scalar-relativistic r²SCAN run on neutral Sc atom interacting with a neutral Ru atom in vacuum, pair energy minus the sum of the isolated-atom energies, lowest state found (remark: not checked against measurements) finished: pair interaction energy at an interatomic distance of 0.25 Å = 9598.6 eV, pair interaction energy at an interatomic distance of 0.3 Å = 6399.4 eV, pair interaction energy at an interatomic distance of 0.35 Å = 4310.0 eV, pair interaction energy at an interatomic distance of 0.4 Å = 2996.3 eV, pair interaction energy at an interatomic distance of 0.45 Å = 2155.2 eV, pair interaction energy at an interatomic distance of 0.5 Å = 1586.9 eV